| crystal | space group | method | modulus of rigidity (G) [GPa] | tensile modulus [GPa] |
|---|---|---|---|---|
| ScCu3S4 | I-42m, tetragonal | r2SCAN | 9 | 27 |